Calculated properties

Formula, Case, Method, Remark, Result
clean W(110) surface, "one impact of a neutral 25 eV Kr atom, normal incidence, impact line 0.87 Å from a top W atom and 0.84 Å from another W atom 2.1 Å below the top, slab at 0 K, at peak force on the projectile", r²SCAN molecular dynamics, "one trajectory, not a mean", "force F exerted on the projectile 49.8 eV/Å; projectile distance to the closest tungsten atom 1.73 Å; depth of the projectile relative to the highest host atom (positive below, negative above) -1.36 Å; projectile kinetic energy Ek 7.21 eV"
"Mo(110), with half a layer of O in threefold hollows (2×1)", "one impact of a neutral 15 eV Ar atom, incident along the normal, aimed at a point 0.1 Å from the highest Mo atom, on a line that passes 1.77 Å from O 1.1 Å above the top and 1.78 Å from O 1.1 Å above the top, slab at 0 K, at the moment of the greatest force on the projectile", r²SCAN molecular dynamics, "one trajectory, not a mean", "force F exerted on the projectile 33.2 eV/Å; projectile distance to the closest molybdenum atom 1.74 Å; depth of the projectile relative to the highest host atom (positive below, negative above) -1.63 Å; projectile kinetic energy Ek 1.72 eV"